At the LAK on r2SCAN geometries level, an H atom (neighbours Ga at 1.55 Å (which has 3 O); nearest O at 2.69 and 2.71 Å) at an O vacancy holding one H (charge 0; as H on metal; the missing O was bonded to 2 In and 1 Ga; nearest metals Ga at 2.0 Å, In at 2.3 Å, In at 2.9 Å, Ga at 3.0 Å and In at 3.5 Å) in underdense amorphous InGaZnO4 of density 5.24 g/cm³ (remark: a learned potential made the glass; it may ionize in a larger cell; this form is never the stable one in HSE06) shows a net s spin on the atom (in its PAW sphere) of 0.002 electrons. According to ωB97M-V/SMD//B3LYP-D4, the second transition state in the aqueous cleavage of the Si-O bond of SiF3-OSiH3 (a cluster model of SiO2) by acid hydrolysis with H3O⁺ (4 further explicit waters, etchant at 1 mol/L, associative path; at this point: 2 H transfers) has a Si-O Wiberg bond order (bond to the leaving group) of 0.46, an intrinsic atomic orbital charge on the central Si of 2.05 e and an intrinsic atomic orbital charge on the leaving O of -0.87 e. According to HSE, sulfur substituting for oxygen (S_{O}) in tetragonal rutile tin dioxide (charge +1, spin 1/2, about C2v symmetry, nucleus: Sn with 6 O at 2.04 to 2.08 Å, 4.85 Å from the atom with the most spin, mean of 4 alike) (remark: this charge is never the stable one) has a net spin on the atom (in its Voronoi cell) of 0.000 electrons and a net d spin on the atom (in its PAW sphere) of 0.001 electrons. According to binary-encounter-Bethe (BEB) theory on Hartree-Fock orbitals with an ωB97M-V threshold, gaseous Cr(CO)4(OH2) (name: aquatetracarbonylchromium) (remark: not checked against measurements; its ionization threshold is unsure) has a total electron-impact ionization cross section at 8 eV of 0.190 Å², a total electron-impact ionization cross section at 10 eV of 0.778 Å², a total electron-impact ionization cross section at 12 eV of 1.40 Å², a total electron-impact ionization cross section at 15 eV of 2.17 Å², a total electron-impact ionization cross section at 20 eV of 4.45 Å² and a total electron-impact ionization cross section at 30 eV of 9.49 Å².